DFT results

Q: What does r²SCAN give for the Mo-Pd-Ag compound MoPd4Ag (#47)?
A: The density of states within about 0.2 eV of the Fermi energy is 0.558 states/eV per atom.

Q: What does r²SCAN give for PdRuSi2 (P4mm)?
A: The density of states within about 0.2 eV of the Fermi energy is 0.521 states/eV per atom and the average vF is 2.610 10⁵ m/s.

Task: estimate the AM05 result for the Y-Pd-Au-Ga compound Y2PdAu3Ga4 (#115).
Answer: density of states within about 0.2 eV of the Fermi energy 0.473 states/eV per atom

Q: What does optB88-vdW give for the Nb-Au compound NbAu (#123) ((001) in-plane biaxial strain of +2%)?
A: The density of states within about 0.2 eV of the Fermi energy is 0.802 states/eV per atom, the average vF is 5.282 10⁵ m/s, the strain energy is 5.381 meV atom⁻¹ and the average in-plane normal stress (+ tensile, − compressive) is 3.004 GPa.